DFT results

Q: What does HSE06 on r²SCAN geometries give for an O atom (bonded to 1 In, 1 Ga and 1 Zn; 2.76 Å from the defect) at an O vacancy holding two H (charge 0; as two H on metals; the missing O was bonded to 1 In, 1 Ga and 2 Zn; nearest metals Ga at 1.9 Å, Zn at 2.2 Å, In at 2.4 Å, Zn at 2.5 Å and Ga at 3.5 Å) in a-InGaZnO$_{4}$ (cooling rate 3 K/ps) (remark: such values missed their lab check; a learned potential made the glass)?
A: The C_Q(¹⁷O) is 5.54 MHz.